Calculated properties

monoclinic diniobium pentoxide (Nb2O5) in P2_1/m (+2.4% uniaxial strain along [100], other dimensions held) was studied in PBE+D3(BJ), where its energy relative to the unstrained cell equals 3.458 meV/atom and its uniaxial stress, positive in tension equals 3.956 GPa. Co2Ni3Si10 in Immm (+1.5% shear strain between [100] and [001]) was studied in GGA-PBE, where its mean distance to the nearest neighbour equals 2.319 Å, its shortest distance from Ni to its first shell of neighbours equals 2.336 Å and its longest distance from Ni to its first shell of neighbours equals 2.355 Å. rhombohedral AlO8Sc3Zn2 in R-3m was studied in PBEsol+U, where its mean electron mass equals 0.39 m_e. cubic Zn3Zr in Fm-3m was studied in PET-MAD-S 1.6 (machine-learned potential), where its energy of formation equals -0.22 eV/atom. Within PBE+U, orthorhombic CsF5FePd in Imma is found to have a volume of 17.7 Å³/atom. hexagonal CuGeN4Sc2 in P-6m2 was studied in GGA-PBE, where its energy of formation equals -0.48 eV/atom. Within PET-OMAD-S (machine-learned potential), orthorhombic O5TaW in Amm2 (+1.5% biaxial strain in the (100) plane) is found to have an energy relative to the unstrained cell of 10.17 meV/atom and a mean in-plane stress, positive in tension of 7.697 GPa. Within GGA-PBEsol, Ba2ZrPbO6 in P4/mmm (at 2.5 GPa) is found to have a volume of 14.9 Å³/atom. monoclinic As4Ba3Sn2 in P2_1/c (+1.2% uniaxial strain along [001]) was studied in DFT-LDA, where its theoretical band gap equals 0.60 eV. Within PBE+D3(BJ), hexagonal C7PbSi4 in P-6 (-1.5% uniaxial strain along [1-100]) is found to have an energy relative to the unstrained cell of 4.556 meV/atom and a uniaxial stress, positive in tension of -7.185 GPa. rhombohedral MgS5Zn4 in R3m was studied in PET-OMat-S (machine-learned potential), where its volume equals 20.8 Å³/atom. Within DFT-LDA, trigonal S3SnTeTi in P3m1 (+0.5% biaxial strain in the (0001) plane) is found to have an energy relative to the unstrained cell of 0.414 meV/atom and a mean in-plane stress, positive in tension of 0.733 GPa.